Simulation summary

Compound, Space group, Functional, Result, expt.
Hg₃AuBaCs, "P3m1, no. 156", DFT (PBEsol), density 8.92 g/cm^3; N(E_F) 0.67 per eV per atom, -
BePtPdLi, "F4̄3m, no. 216", DFT (PBEsol), density 11.50 g/cm^3; N(E_F) 0.25 per eV per atom, -
TlScTe2, R-3m, r2SCAN+rVV10, density 6.73 g/cm^3; energy relative to competing phases -50 meV atom⁻¹; cohesive energy 3.97 eV/atom, -
monoclinic NbAlO₄, -, DFT (PBEsol), density 4.33 g/cm^3, -
BiThSb, "Pnma, no. 62", r2SCAN meta-GGA, density 10.05 g/cm^3; energy relative to competing phases 49 meV atom⁻¹; cohesive energy 4.37 eV/atom; N(E_F) 0.09 per eV per atom, -
KRbSe₃, "Cmc2₁, no. 36", r2SCAN meta-GGA, density 3.64 g/cm^3; energy relative to competing phases 12 meV atom⁻¹; cohesive energy 2.78 eV/atom, -
OsSi₄P₄, "P1, no. 1", r2SCAN meta-GGA, density 4.66 g/cm^3; energy relative to competing phases -75 meV atom⁻¹; cohesive energy 4.86 eV/atom, -
BaTiSe3, P63/mmc, r2SCAN+rVV10, density 5.46 g/cm^3; energy relative to competing phases 5 meV atom⁻¹; cohesive energy 4.82 eV/atom; N(E_F) 0.22 per eV per atom, -
LaSBr, P21/c, r2SCAN meta-GGA, density 4.61 g/cm^3; energy relative to competing phases -15 meV atom⁻¹; cohesive energy 5.19 eV/atom, "LaSBr (CeSI type, orthorhombic, Pbca): density = 4.72 g/cm³ (X-ray density)"
Ruddlesden-Popper Ba2SnO4, I4/mmm, r2SCAN+rVV10, density 6.68 g/cm^3; energy relative to competing phases -28 meV atom⁻¹; cohesive energy 5.46 eV/atom, "Ba2SnO4 (I4/mmm): density = 6.4 g/cm³ (nanostructure, experimental, nanocrystalline powder, hydrostatic in toluene)"
Cs2Au2Cl5, P-1, rev-vdW-DF2, density 4.77 g/cm^3; energy relative to competing phases 79 meV atom⁻¹; N(E_F) 0.05 per eV per atom, -
CdCs₂GeTe₄, "I4̄2m, no. 121", r2SCAN+rVV10, density 5.28 g/cm^3; cohesive energy 2.88 eV/atom, -
NbBiO₄, "C2, no. 5", r2SCAN meta-GGA, density 6.55 g/cm^3; energy relative to competing phases 104 meV atom⁻¹; cohesive energy 5.52 eV/atom, NbBiO4 (phase not stated): density = 7.297 g/cm³ (from XRD lattice parameters)
VCsOF₄, "P2₁/c, no. 14", r2SCAN+rVV10, density 3.93 g/cm^3; energy relative to competing phases -70 meV atom⁻¹; cohesive energy 4.84 eV/atom, -
ZrSiTe, "P6̄m2, no. 187", r2SCAN+rVV10, density 5.48 g/cm^3; cohesive energy 5.18 eV/atom; N(E_F) 0.286 per eV per atom, "ZrSiTe (tetragonal, P4/nmm): density = 6.309 g/cm³ (X-ray density from lattice parameters)"
Ti₅AlC₃H, "R3m, no. 160", r2SCAN+rVV10, density 4.32 g/cm^3; energy relative to competing phases 18 meV atom⁻¹; cohesive energy 6.24 eV/atom; N(E_F) 0.43 per eV per atom, -
ReAuP4, C2/m, r2SCAN meta-GGA, density 7.91 g/cm^3; energy relative to competing phases 191 meV atom⁻¹; cohesive energy 4.23 eV/atom; N(E_F) 0.33 per eV per atom, -
Ru₂BaB₂, "I4/mmm, no. 139", r2SCAN meta-GGA, density 6.63 g/cm^3; energy relative to competing phases -43 meV atom⁻¹; cohesive energy 5.77 eV/atom; N(E_F) 0.48 per eV per atom, -
ZrRh, Cmcm, r2SCAN meta-GGA, density 8.95 g/cm^3; energy relative to competing phases 21 meV atom⁻¹; cohesive energy 6.42 eV/atom; N(E_F) 0.70 per eV per atom, -
TaMgCO, "P4/nmm, no. 129", r2SCAN+rVV10, density 9.25 g/cm^3; energy relative to competing phases 142 meV atom⁻¹; cohesive energy 6.91 eV/atom; N(E_F) 0.10 per eV per atom, -
Hg₂MgCa, "Fm3̄m, no. 225", r2SCAN meta-GGA, density 8.27 g/cm^3; energy relative to competing phases -23 meV atom⁻¹; cohesive energy 1.64 eV/atom; N(E_F) 0.47 per eV per atom, -
Ga₂Ir₂Ge, "Pbcn, no. 60", r2SCAN+rVV10, density 12.95 g/cm^3; energy relative to competing phases 4 meV atom⁻¹; cohesive energy 5.52 eV/atom; N(E_F) 0.04 per eV per atom, -
monoclinic As₂Te₃, -, optB86b-vdW, density 6.19 g/cm^3; energy relative to competing phases -11 meV atom⁻¹, density = 6.25 g/cm³ (monoclinic)
ScTm₃Te₆, "C2/m, no. 12", r2SCAN meta-GGA, density 6.71 g/cm^3, -